DFT results

r²SCAN+rVV10 run on (110) MgF2 surface, ligand transfer F* + AlCl(CH3)2 → CH3* + AlFCl(CH3), which hands CH3 to a top Mg atom (originally bonded to 5 F), periodic surface cell, 1.58 nm² in area (remark: this method missed its lab check on barriers; a higher saddle may lie on the way; a lower path may exist; the barrier may be largely the molecule's release from another site; the saddle may be that of another motion) finished: activation barrier relative to the adsorbed state = 1.60 eV, energy of the TS referenced to the separated reactants = -0.37 eV, reverse reaction barrier with the products still adsorbed = 0.34 eV
RPBE//r²SCAN+rVV10 run on hydroxylated monoclinic HfO2(-111), with 2.3 terminal OH and 2.3 bridging OH per nm², reaction O-H* + FeCp2 → O-Fe(C5H5)* + CpH (first ligand exchange), 1.31 nm² cell (remark: r2SCAN+rVV10 missed its lab check on barriers; a spin crossing wasn't calculated; its electronic state is in doubt; the path was followed in a higher electronic state) finished: activation barrier relative to the adsorbed state = 2.62 eV, apparent barrier referenced to separated reactants = 2.94 eV, reverse activation barrier measured from the adsorbed final state = 0.67 eV, max(E_j − E_i) over all states i and later states j of the reaction path, including the desorbed state = 2.94 eV
RPBE//r²SCAN+rVV10 run on amorphous Si2N2O with 1.7 NH2, 3.4 OH and 3.4 NH per nm², reaction NH2* + H2O → OH* + NH3 (surface group's replacement), simulation box cross-sectional area: 1.18 nm2 (remark: not checked against measurements; its edge-sharing tetrahedra may be unusually reactive; one patch of a glass that a learned potential made) finished: energy barrier relative to the adsorbed reactants = 1.25 eV, E(TS) − E(separated reactants) = 0.97 eV, E(TS) − E(adsorbed products) = 0.70 eV
RPBE//r²SCAN+rVV10 run on α-quartz SiO2(10-10) terminated by vicinal silanols at 7.6 per nm², reaction O-H* + SiH3(NiPr2) → O-SiH3* + HNiPr2 (first ligand exchange), slab model with a 1.31 nm² lateral cell (remark: r2SCAN+rVV10 missed its lab check on barriers) finished: kinetic barrier, largest minimum-to-TS energy rise = 0.28 eV, apparent barrier referenced to separated reactants = 0.74 eV, backward barrier, largest climb from a minimum to a saddle = 0.83 eV, max(E_j − E_i) over all states i and later states j of the reaction path, including the desorbed state = 0.74 eV
r²SCAN+rVV10 run on rutile SnO2(110), hydroxylated with 4.7 terminal OH/nm² and 4.7 bridging OH/nm², reaction O-H* + TiCl4 → O-TiCl3* + HCl (first ligand exchange), slab model with a 1.29 nm² lateral cell (remark: this method missed its lab check on barriers; sensitive to the slab's thickness; the saddle may be that of another motion) finished: activation energy from an intermediate = 0.92 eV, apparent barrier referenced to separated reactants = -0.38 eV, reverse barrier from an intermediate = 0.57 eV
rev-vdW-DF2//r²SCAN+rVV10 run on (110) surface of silicon with every outermost atom terminated by a single fluorine atom, etch step F2(g) → F (on a further Si) + F (on the site's neighbour Si), with the surface's Si-Si parted (the first reaction of F2 near the Si-Si chain bond of (*Si)(*SiF)2SiF), simulation box with 1.25 nm² in-plane area (remark: r2SCAN+rVV10 missed its lab check on barriers; a lower path may exist; another bond may react more easily) finished: activation barrier relative to the adsorbed reactants = 0.09 eV, ΔE‡ measured from the separated reactants = -0.01 eV, reverse barrier = 6.48 eV, ΔE‡_overall (maximum of E_j − E_i with state j after state i) = 0.09 eV
RPBE//r²SCAN+rVV10 run on otherwise H-covered Ge(110), reaction SnH3* + H* → SnH2* + H2(g) (elimination from an adsorbed fragment; the group's H leaves with the other site's H) at two bonded surface atoms (Ge-SnH3 and Ge-H), 1.36 nm² cell (remark: not checked against measurements) finished: reaction barrier = 1.26 eV, reverse activation barrier measured from the adsorbed final state = 0.47 eV
RPBE//r²SCAN+rVV10 run on fluorinated wurtzite ZnO (10-10) surface with an F coverage of 11.9 nm⁻², ligand transfer F* + HfCl4 → Cl* + HfFCl3, which hands Cl to a top Zn atom (originally bonded to 4 F and 1 O), periodic surface cell, 1.34 nm² in area (remark: r2SCAN+rVV10 missed its lab check on barriers; a higher saddle may lie on the way; the saddle may be that of another motion; the surface is metastable, as it has a lower form) finished: activation barrier relative to the adsorbed state = 0.38 eV, energy of the TS referenced to the separated reactants = 0.05 eV, reverse reaction barrier with the products still adsorbed = -0.21 eV
HSE06-D3(BJ)//r²SCAN+rVV10 run on β-Si3N4(0001) with 6.0 NH2 and 6.0 NH per nm², reaction N-H* + N-Ga(NH2)2* → (N)2Ga(NH2)* + NH3 (condensation; following N-H* + GaMe3 → N-GaMe2* + CH4 and then N-GaMe2* + NH3 → N-GaMe(NH2)* + CH4 and then N-GaMe(NH2)* + NH3 → N-Ga(NH2)2* + CH4; the grafted Ga is bonded to one N and one NH2 of the surface), 1.50 nm² cell (remark: not checked against measurements; a higher saddle may lie on the way; the saddle covers only part of the step) finished: energy barrier = 0.70 eV, E(TS) − E(adsorbed products) = 0.58 eV
ωB97M-V//r²SCAN+rVV10 run on (100) LiF surface, ligand transfer F* + SiF3Cl → Cl* + SiF4, which hands Cl to a top Li atom (originally bonded to 5 F), periodic surface cell, 1.18 nm² in area (remark: r2SCAN+rVV10 missed its lab check on barriers; a lower path may exist) finished: activation barrier relative to the adsorbed state = 0.65 eV, energy of the TS referenced to the separated reactants = 0.32 eV, reverse reaction barrier with the products still adsorbed = 0.86 eV, largest cumulative energy rise from any state to a later one on the reaction and desorption pathway = 0.65 eV
r²SCAN+rVV10 run on bare Ir(111) surface, reaction OMe* → O* + CH3* (ligand's decomposition on a metal; following MeOH → OMe* + H), slab model with a 1.02 nm² lateral cell (remark: not checked against measurements) finished: E_a (relative to the path's starting point) = 1.45 eV, reverse barrier = 1.70 eV
rev-vdW-DF2 on r²SCAN+rVV10 geometries run on amorphous ZnSnO3, reaction Sn-O + HF → Sn-F + H-O of one molecule with one Sn-O bond, at the bond with the lowest transition state found (remark: barely checked against measurements; a learned potential made the glass; probably about 0.2 eV too low, to judge by coupled cluster on molecules; the search is unsure in glasses with a metal; the molecule may have easier ways to react; the attacked bond doesn't fully break) finished: E_TS − E(lowest state of the molecule beside the bond) = 0.26 eV
RPBE//r²SCAN+rVV10 run on Si0.5Ge0.5(100)-(2×1), with one Cl on each dimer atom, etch step Cl(g) → Cl (on its neighbour Si), with none of the surface's bonds parted (the first reaction of Cl• near the Si-Si back bond of (*Ge)(*GeCl)(*Si)SiCl), 1.22 nm² cell (remark: r2SCAN+rVV10 missed its lab check on barriers; another bond may react more easily; its electronic state is in doubt; one random arrangement of the alloy; semilocal DFT tends to lower or remove radicals' barriers; the etchant has already bound at the start; the saddle may be that of another motion) finished: activation barrier from the start of the path = 0.02 eV
rev-vdW-DF2//r²SCAN+rVV10 run on hydroxylated α-Al2O3(0001) slab carrying 15.3 bridging OH groups per square nanometre, reaction O-H* + (O)2GaEt* → (O)3Ga* + C2H6 (later ligand exchange; following O-H* + GaEt3 → O-GaEt2* + C2H6 and then O-H* + O-GaEt2* → (O)2GaEt* + C2H6; the grafted Ga is bonded to two O and one OH of the surface), simulation box cross-sectional area: 1.37 nm2 (remark: r2SCAN+rVV10 missed its lab check on barriers) finished: energy barrier = 1.53 eV, E(TS) − E(adsorbed products) = 1.22 eV
r²SCAN on r²SCAN+rVV10 geometries run on amorphous Al3O3N network, reaction Al-N + H2 → Al-H + H-N of one molecule with one Al-N bond, single typical site, bond length 1.85 Å, target Al coordination: 2 O and 2 N, leaving N coordination: 4 Al, angles to the bond at N: 85°, 107°, 125° (remark: barely checked against measurements; a learned potential made the glass; other bonds change too; probably about 0.2 eV too low, to judge by coupled cluster on molecules; the search is unsure in glasses with a metal; includes the molecule's move from another atom, where it may react more easily; the attacked bond doesn't fully break) finished: E_TS − E(lowest state of the molecule beside the bond) = 1.13 eV
HSE06-D3(BJ)//r²SCAN+rVV10 run on InN(0001) with adsorbed H, reaction GeH4(g) + H* → GeH3* + H2(g) (exchange with a surface group; the molecule's H atom bonds to the surface group's H atom, and the rest of the molecule stays on the surface) at a surface In atom, H coverage of 3/4 monolayer, surface supercell of 1.30 nm² (remark: not checked against measurements) finished: activation barrier relative to the adsorbed state = 0.83 eV, apparent barrier referenced to separated reactants = 0.19 eV, reverse activation barrier measured from the adsorbed final state = 0.94 eV